Task: estimate the Boltzmann equation in the hybrid HSE06+D3 result for Hg1 O1 Tl2 (space group #160) (remark: relaxed again to a volume 8% smaller than its try's).
Answer: mean relative phonon linewidth at room temperature (HSE06) 22.5 %